First-principles data

Compound  System  Functional  Remark  Mean phonon-defect scattering rate from the force-constant change alone (2 THz) [ns⁻¹]  Mean phonon-defect scattering rate from the force-constant change alone (3 THz) [ns⁻¹]  Mean phonon-defect scattering rate from the force-constant change alone (4 THz) [ns⁻¹]  Mean phonon-defect scattering rate from the force-constant change alone (6 THz) [ns⁻¹]  Mean phonon-defect scattering rate from the force-constant change alone (8 THz) [ns⁻¹]  Mean phonon-defect scattering rate from the force-constant change alone (12 THz) [ns⁻¹]
3C-SiC  Pt replacing C, charge state +1, 1 unpaired electron, free-carrier scattering neglected, defect concentration 1 × 10²⁰ cm⁻³  HSE06 (partly with r2SCAN force constants) + T-matrix and Boltzmann transport  the same calculation in r2SCAN missed its lab check on dopants that give free carriers; the defect's scattering is probably a little low; leaves out scattering by the defect's spin or reorientation; from a small supercell, whose images affect the defect strongly  0.14  0.84  4.0  110  140  97